DFT results

formula	symmetry	theory	remark	result
orthorhombic manganese aluminum (MnAl)	Pnma, orthorhombic	r²SCAN	metallic, and in good metals electrons carry most of the heat	K/G 1.36; speed of longitudinal sound waves 6.42 km s⁻¹; transverse elastic wave velocity vt 3.91 km s⁻¹; average sound velocity 4.32 km s⁻¹; Debye temperature 534 K; κL,min 1.4 W m⁻¹ K⁻¹
orthorhombic YbPdGa	Pnma, orthorhombic	r²SCAN	-	calculated Eg (with SOC) 0.00 eV
monoclinic Ba4Sr2Ca3	C2/m, monoclinic	r²SCAN	-	saturation magnetization 0.003 T; spin polarization at EF -44 %
tetragonal CrNi2Pd	P4/mmm, tetragonal	r²SCAN	-	minimum Cr–Ni interatomic distance 2.54 Å; shortest Pd–Pd bond length 2.59 Å